DFT results

At the RPBE level, FeCo2O4 (space group Fd-3m) (remark: doubtful: it includes the strain energy of another functional's geometry) shows a formation enthalpy of -0.93 eV/atom.